Computed values

formula, space group, functional, result
ZrY2Te5, "C2/m, #12", r2SCAN+rVV10, density 5.49 g/cm3; E_coh per atom 4.79 eV/atom
HfInAuF6, "P-42m, #111", DFT (r2SCAN), density 6.08 g/cm3; decomposition energy (negative if stable) 173 meV/atom; E_coh per atom 4.89 eV/atom